Calculations on Zn_Sn in L12 SnPt3 (with 11.1% zinc) with DFT (r2SCAN) yield a density of states within about 0.4 eV of the Fermi level of 0.386 states/eV per atom.